First-principles data

rev-vdW-DF2 run on reaction Si2* → 2 Si* on Si-terminated C54-TiSi2(111) (remark: the saddle has no imaginary mode on a rigid slab; the surface itself rearranges) finished: transition-state Si–Si bond length for the bond being broken = 3.00 Å, net adsorbate charge at the transition state from Bader analysis = -0.23 e, ZPE correction to the forward barrier = -0.02 eV